## α-SnO [P4/nmm], sheet, 2 layers
PBE+D3(BJ) results
ionization energy: 4.52 eV
measured: SnO (P4/nmm): ionisation energy 4.65 eV (film, p-type, measured in air, photoelectron spectroscopy in air)

## L12 NiFe3 (111), d_slab = 4.0 Å
vdW-DF results
work function: 4.63 eV

## hexagonal ZnSe (10-10), d_slab = 6.9 Å
WC results
electron affinity: 3.83 eV
measured: ZnSe (F-43m): electron affinity 4.09 eV (300 K)

## PtSnS2Se2 [Pm], 2D sheet, number of layers: 3
PBE results
remark: doubtful
electron affinity: 4.37 eV

## Nb2Br5Cl3 [Cm]
PBE+D3(BJ) results
bulk modulus: 16 GPa

## MoTiTa2C2 [P3m1], W_Ti, 1/4 substitution
PBEsol results
density of states within about 0.4 eV of the Fermi level: 0.410 states/eV per atom

## AlInO2 [P63/mmc], Cd_In, 1/8 substitution
r2SCAN results
remark: doubtful: it includes the strain energy of another functional's geometry
substitution energy: 0.64 eV

## Ag2Co2SiGe3 [Pm]
PET-OMat-S (machine-learned potential) results
formation energy: -0.03 eV per atom

## Cs4F2ICl [P4/m]
mBJ results
electron effective mass: 0.57 electron masses

## cotunnite-type CaH2 [Pnma], (010) surface, 8.8 Å film
r2SCAN results
electron affinity: 0.92 eV

## Pd3NiIr4Ge3Si5 [Pm]
PET-OMat-S (machine-learned potential) results
volume: 15.0 Å³ per atom

## AlGaSb2 [Pmc21]
SevenNet-l3i5 (machine-learned potential) results
bulk modulus: 39 GPa